First-principles data

A top Zr atom (originally bonded to 6 F) carrying 1 CH3COO (the surface has 1 F fewer) on ZrF4 (β polymorph), (100) surface (cell area 1.54 nm²) was studied in r2SCAN+rVV10, where its Bader partial charge on the zirconium atom equals 2.89 e, its net Bader charge of all ligands equals -0.62 e, its outward movement of the Zr atom equals 0.02 angstrom, its shortest bond length between the Zr atom and the surface equals 2.09 angstrom and its number of bonds still linking the Zr atom to the surface equals 5.

Within r2SCAN+rVV10, a top Zr atom (originally bonded to 6 F; already out on the surface, 6.4 Å from its lattice site) carrying 2 NH2 (the surface has 2 F fewer) on fluorinated monoclinic ZrO2(-111), with 18.0 F per nm² (in a rebuilt form of the surface, 1.33 nm² cell) (remark: a state may be metastable; includes a rearrangement of the surface; the surface has many rebuilt forms, and lower ones may exist; the surface is metastable, as it has a lower form) is found to have a Bader partial charge on the zirconium atom of 2.71 e, a net Bader charge of all ligands of -1.02 e, an outward movement of the Zr atom of -2.62 angstrom, a shortest bond length between the Zr atom and the surface of 2.09 angstrom and a number of bonds still linking the Zr atom to the surface of 5.

A Zr_Ga center in Ga3AlP4 [P-43m] (alloy with an ordered atomic arrangement) was studied in r²SCAN, where its QTAIM charge of the Zr atom with the defect in the +1 charge state equals 1.90 e, its QTAIM charge of the Zr atom with the defect in the 0 charge state equals 1.69 e and its QTAIM charge of the Zr atom with the defect in the -1 charge state equals 1.50 e.

Within r²SCAN, a Zr_Al center in InAlP2 [P-4m2] is found to have a QTAIM charge of the Zr atom with the defect in the +1 charge state of 1.90 e and a QTAIM charge of the Zr atom with the defect in the -1 charge state of 1.46 e.